HSE06 gives an iron dopant on an aluminum site in alpha-aluminium trifluoride (space group R-3c, no. 167) a nearest-neighbour Fe–F distance, charge state -1 of 1.98 Å and a distance of the Fe atom from the lattice site, charge -1 of 0.00 Å.